Computed values

Q: What does r²SCAN give for a neutral tungsten-on-cobalt antisite in hexagonal W2Ru3Co3 [P-6m2] (24-atom cell, from the pure elements)?
A: The E_f is 0.7 eV.

Q: What does GGA-PBEsol give for nitrogen substituting for oxygen in a sheet of tellurium trioxide (1 in 24)?
A: The EA is 7.6 eV.